Computed values

r²SCAN run on Cr₂Rh₃Ir₄ in C2/m finished: ρλ product along the least favorable axis = 15.6 ×10⁻¹⁶ Ω m²
r²SCAN run on SrNi2Ga3 in Cmcm finished: ρλ product along the least favorable axis = 21.0 ×10⁻¹⁶ Ω m²
r²SCAN run on YNi₃B in Imma finished: ρλ product along the least favorable axis = 30.7 ×10⁻¹⁶ Ω m²
r²SCAN run on SrPt2Ga2 in I4/mmm finished: ρλ product along the least favorable axis = 19.7 ×10⁻¹⁶ Ω m²
r²SCAN run on La₄InN in Cmcm finished: ρλ product along the least favorable axis = 50.1 ×10⁻¹⁶ Ω m²
r²SCAN run on SrLaRh₂In₄ in Amm2 finished: ρλ product along the least favorable axis = 22.7 ×10⁻¹⁶ Ω m²
r²SCAN run on Mn₃Co₂ in R3̄m finished: ρλ product along the least favorable axis = 20.9 ×10⁻¹⁶ Ω m²
r²SCAN run on Sr₃Au₁₁ in Immm finished: ρλ product along the least favorable axis = 33.2 ×10⁻¹⁶ Ω m²
r²SCAN run on La2CoSi in P21/m finished: ρλ product along the least favorable axis = 85.6 ×10⁻¹⁶ Ω m²
r2SCAN+rVV10 run on L11 AgSbTe₂ finished: ρλ product along the least favorable axis = 38.3 ×10⁻¹⁶ Ω m²
r²SCAN run on WPt in Amm2 finished: ρλ product along the least favorable axis = 22.4 ×10⁻¹⁶ Ω m²
r²SCAN run on Zr₄Ru₃Pd in Pmmm finished: ρλ product along the least favorable axis = 14.7 ×10⁻¹⁶ Ω m²
r²SCAN run on Ir4Ga8B in I41/acd finished: ρλ product along the least favorable axis = 75.3 ×10⁻¹⁶ Ω m²
r²SCAN run on La₂Pt₄Ge₃As in P4̄m2 finished: ρλ product along the least favorable axis = 29.9 ×10⁻¹⁶ Ω m²
r²SCAN run on Zr₃Cu₂AuAl₃ in P6̄2m finished: ρλ product along the least favorable axis = 69.2 ×10⁻¹⁶ Ω m²
r²SCAN run on Zr₆VZn₅ in Cmmm finished: ρλ product along the least favorable axis = 43.2 ×10⁻¹⁶ Ω m²